Calculated properties

Compound	Space group	Case	Functional	Remark	Surface energy [J/m2]
Li$_3$CoH$_6$	C2/m	(110) facet, without spin polarization	r2SCAN	-	0.43
TlInO$_2$(OH)$_2$	Pm	(100) facet	r2SCAN+rVV10	may be polar	0.95
K2Na7Sb3	P63/mmc	(0001) surface	r2SCAN	-	0.14
Ga$_2$GeS	I-42d	(103) facet	r2SCAN+rVV10	-	0.90
LiMnC	P4/nmm	(001) facet	PBEsol	-	0.77
KCuTe	P63/mmc	(11-20) surface	r2SCAN+rVV10	-	0.50
W$_3$Se$_5$S$_5$	P1	(001) facet	r2SCAN+rVV10	-	0.14
Ca$_5$P$_3$	Pnma	(011) facet	r2SCAN+rVV10	-	0.83
CdMnGeO$_4$	Pnma	(100) facet, alternative termination	r2SCAN+U+rVV10	-	1.63
Sr$_2$Cu$_2$O$_5$	Pbam	(130) facet	r2SCAN	-	1.02
HfZn$_3$	I4/mmm	(103) facet	r2SCAN	perhaps lowered by a distortion	1.69
BaV$_{13}$O$_{18}$	R-3	(3-1-21) facet	r2SCAN	-	1.57
Nb2AsP	Pmn21	(001) surface	PBEsol	-	2.14
CaMn(PO$_4$)$_2$	C2/m	(101) facet	r2SCAN+U	perhaps lowered by a distortion	0.76
Mn$_2$Co$_4$B$_3$	Pmma	(311) facet	r2SCAN	-	2.46
Zr$_3$Co$_3$GaSi$_2$	Pnma	(011) facet	r2SCAN	-	2.16
Mn$_3$AlB	Pm-3m	(100) facet	r2SCAN	-	1.63
half-Heusler ScNiSb	-	(100) facet, without spin polarization	r2SCAN	may be polar	1.58
CsAgI2	Cmcm	(131) surface	r2SCAN	-	0.11
lead pyrotantalate	Cmc2$_1$	(130) facet	r2SCAN	-	0.72
HfTiMnNiSi$_2$	P2$_1$/m	(20-1) facet	r2SCAN+rVV10	-	2.84
scandium orthoaluminate	R3c	(0001) facet	r2SCAN	may be polar	1.99
KAg(NO$_3$)F	P2$_1$2$_1$2$_1$	(011) facet	r2SCAN	-	0.23
colquiriite-type LiCaFeF$_6$	-	(10-12) facet	r2SCAN	-	0.62